Formula & Symmetry & System & Method & Calculated band gap [eV] & measured \\
\hline
geversite (PtSb2) & - & - & DFT-PBEsol & 0.00 & band gap 0.1 eV (pyrite, indirect, optical absorption) \\
C6N4 & P21/c, #14 & at a pressure of 2 GPa & HSE03 & 2.74 & - \\
γ-Nb4N3 & I4/mmm, #139 & [110] axis strained uniaxially by -1.5% & DFT-r2SCAN & 0.00 & unstrained NbN0.75 (alloy): band gap 0 eV (metallic, no gap) \\
Sr2PdGa3 & P-6m2, #187 & - & DFT-r2SCAN & 0.00 & - \\
LiC2Se2 & C2/m & - & evGW0@r2SCAN & 1.32 & - \\
TlPtBiO6 & P312, #149 & - & TPSS & 0.00 & - \\
NbAuIn & P63/mmc, #194 & at the lattice parameters of NbAuAl & DFT-PBEsol & 0.00 & - \\
CoGeOS & P4/nmm, #129 & - & DFT-HSE06 & 0.00 & - \\
Rb2AgBiBr6 & Fm-3m & +2% uniaxial strain along [111], other dimensions held & HSE06@PBE & 2.16 & - \\
ZnCdBi8 & P-1, #2 & - & DFT-r2SCAN & 0.00 & - \\
Ba2PbTe3 & P-3m1, #164 & -2% equibiaxial strain in (0001) & TPSS & 1.88 & - \\
LaRuSi2 & Cmcm, #63 & - & vdW-DF-C09 & 0.00 & - \\
CsKLaBiTe4 & P2/m & - & r2SCAN+D3(BJ) & 1.68 & - \\
scheelite-type YVO4 & - & under uniaxial strain of -4.5% in the [001] direction, other dimensions fixed & WC & 2.88 & unstrained YVO4 (I41/amd): band gap 3.8 eV \\
IrCo3Ni & Imm2, #44 & - & SOGGA & 0.00 & - \\
Cs2AuBi & Cmcm, #63 & -1.5% equibiaxial strain in (001) & DD-RSH-CAM & 1.42 & - \\